Simulation summary

Q: What does PET-MAD-S 1.6 (machine-learned potential) give for F6PbSr in Fm-3m, #225?
A: The formation enthalpy is -2.93 eV atom⁻¹.

Task: estimate the DD-r²SCANH result for BaC4N4PbS4 in C2, #5.
Answer: calculated Eg 4.92 eV